Calculated properties

crystal & space group & case & functional & remark & Rh–Rh distance for the most elongated Rh–Rh neighbor pair under 0% shear strain [angstrom] & Rh–Rh distance for the most elongated Rh–Rh neighbor pair under 1.4% shear strain [angstrom] & Rh–Rh distance for the most elongated Rh–Rh neighbor pair under 3.5% shear strain [angstrom] & Rh–Rh distance for the most elongated Rh–Rh neighbor pair under 7% shear strain [angstrom] & Rh–Rh distance for the most elongated Rh–Rh neighbor pair under 10.5% shear strain [angstrom] \\
\hline
Rh & Fm-3m, #225 & pure shear stress on the (110) plane in the [001] direction & r2SCAN meta-GGA & run without spin, though a magnetic state lies lower at the highest stress & 2.687 & 2.701 & 2.722 & 2.760 & 2.800 \\